crystal; system; theory; remark; standard-state Gibbs free energy change (25 °C) [kJ/mol]
aqueous conversion of [Ce(H2PO4)(H2O)7]²⁺ (square antiprismatic, doublet, ligand bound by 1 phosphoryl O, protonated at phosphoryl O ×2) to [Ce(H2PO4)(H2O)6]²⁺ (capped trigonal prismatic, doublet, ligand bound by 1 phosphoryl O, protonated at phosphoryl O ×2); "balanced by liquid water; ligand, in any protonation state: phosphate"; PBE0-D3(BJ)/SMD//B3LYP-D4 with no outer waters; not checked against measurements; -0.6
aqueous conversion of [PbF(H2O)3]⁺ (distorted seesaw, singlet) to [PbF(H2O)2]⁺ (trigonal pyramidal, singlet); any H2O consumed or released counted as liquid water; ωB97M-V/SMD//B3LYP-D4 with no outer waters; not checked against measurements; -0.1